Simulation summary

- CrB-type BNi: r²SCAN bulk modulus 278 GPa
- GeMnV2 (space group Ama2, no. 40): r²SCAN bulk modulus 138 GPa